Formula, Space group, Functional, Result
tetragonal yttrium silver arsenide YAgAs, "P4/nmm, no. 129", r²SCAN, volume 22 A^3/atom
Be2AlB2, I4/mmm, r²SCAN, compression modulus 164 GPa
orthorhombic manganese chromium bromide MnCrBr4, "Fdd2, no. 43", r2SCAN+U+rVV10, theoretical band gap Eg 1.3 eV
CaBe2AsP, P2/m, r²SCAN, density 3.24 g cm⁻³; decomposition energy (negative if stable) 4 meV/atom; E_coh per atom 3.99 eV atom⁻¹
hexagonal ytterbium palladium arsenide YbPdAs, "P63/mmc, no. 194", r²SCAN, shear modulus of elasticity 33.5 GPa; modulus of elasticity in tension 89.4 GPa
HfSi2N4, I-4, PBE, density 5.72 g cm⁻³; decomposition energy (negative if stable) 180 meV/atom; E_coh per atom 6.29 eV atom⁻¹
Na3Mn2Sb3O12, P2, r2SCAN+U, volume 14 A^3/atom
rhombohedral potassium magnesium vanadate (KMgVO4), "R-3, no. 148", r²SCAN, shear modulus of elasticity 29 GPa; modulus of elasticity in tension 75 GPa